Calculations on monoclinic Co7 Ti2 (No. 12) with r²SCAN (remark: doubtful) yield a volume of 12 Å³/atom. With r²SCAN, we obtain for monoclinic Al8 Pd3 Pt3 (No. 10) a volume of 16 Å³/atom.